Calculated properties

Formula	Symmetry	Case	Functional	Remark	E_surf [J/m²]
SrNiCuSi	P-6m2	(11-20) surface, 10.1 Å film	PET-OMat-S (machine-learned potential)	-	1.0
Au2Ag3Zn6	C2/m	(100) surface, 12.5 Å film	r2SCAN+SOC	doubtful: it includes the strain energy of another functional's geometry	0.8
RuPdP	F-43m	(110) face, 9.8 Å thick	r²SCAN	-	1.7
Zr2TiGa2	P4/mbm	(101) surface, 11.6 Å film	GGA-PBEsol	-	2.1
InAl3As2Sb2	P3m1	(11-20) face, 6.4 Å thick	MS-B86bl	doubtful: it includes the strain energy of another functional's geometry	0.4
Sc4ZrN4	I4/m	(101) face, 11.4 Å thick	BEEF-vdW	doubtful: it includes the strain energy of another functional's geometry	1.9
V3W3Mo2	Immm	(010) face, 10.9 Å thick	GGA-PBEsol	-	3.2
Mg4In2N	I41/amd	(110) face, 4.6 Å thick	HSE	doubtful: it includes the strain energy of another functional's geometry	0.9
Sc3SiSe2	Immm	(010) face, 10.8 Å thick	GGA-PBEsol	-	0.7
Zr2InAl	P4/mmm	(110) face, 4.3 Å thick	GGA-PBEsol	-	1.6
YbPb	P4/mmm	(101) surface, 5.5 Å film	r2SCAN+D3(BJ)	doubtful: it includes the strain energy of another functional's geometry	0.8
La2NBi	P4/nmm	(100) face, 11.9 Å thick	HSE	doubtful: it includes the strain energy of another functional's geometry	0.9
Ba2PdGe	R3m	(11-20) face, 9.0 Å thick	r²SCAN	-	0.6
MgCuAs	P63mc	(10-10) surface, 17.7 Å film	GGA-PBEsol	-	1.2
SrMg2In6	Immm	(100) face, 6.7 Å thick	HSE	doubtful: it includes the strain energy of another functional's geometry	0.6
V2W7	P-3m1	(10-10) surface, 7.6 Å film	HSE	doubtful: it includes the strain energy of another functional's geometry	3.9
IrCo2Ni2Al5	P4mm	(110) face, 4.1 Å thick	optB86b-vdW+SOC	doubtful: it includes the strain energy of another functional's geometry	2.2
TaIrZn2	F-43m	(110) surface, 6.5 Å film	HISS	doubtful: it includes the strain energy of another functional's geometry	2.1
Mg3Y4Bi	R-3m	(11-20) surface, 8.0 Å film	HSE12s	doubtful: it includes the strain energy of another functional's geometry	0.9
Rb2NiH4	I4/mmm	(100) face, 5.9 Å thick	r²SCAN	-	0.2
FeNi5	Cmmm	(010) face, 15.6 Å thick	MEAM (force field)	-	2.0
YCoAl2	Cmcm	(001) face, 10.5 Å thick	SOGGA	doubtful: it includes the strain energy of another functional's geometry	1.8
RhCu2In	I-4m2	(100) face, 5.8 Å thick	HSE	doubtful: it includes the strain energy of another functional's geometry	1.4
Ga4NP3	P3m1	(11-20) face, 3.7 Å thick	PET-OMat-S (machine-learned potential)	-	0.3
YPtP	P-6m2	(11-20) face, 8.2 Å thick	WC	doubtful: it includes the strain energy of another functional's geometry	1.6
NaAg2AsO4	I-42m	(100) face, 4.9 Å thick	r²SCAN	-	0.6
Ca8Mg2Rh	C2/m	(001) face, 20.1 Å thick	r²SCAN	-	0.5
HfFe4Ge6	I-42m	(001) face, 8.6 Å thick	GGA-PBEsol	-	2.1
vacancy-ordered double perovskite rubidium hexachlorozirconate	-	(111) face, 11.7 Å thick	r²SCAN	-	0.1
Zr2PtSi2	P4/mbm	(100) face, 12.7 Å thick	r2SCAN+SOC	-	2.0
ScSeS	P-1	(100) face, 14.9 Å thick	AM05	doubtful: it includes the strain energy of another functional's geometry	0.7
ZrRuNiIn	F-43m	(110) face, 9.0 Å thick	HSE	doubtful: it includes the strain energy of another functional's geometry	1.6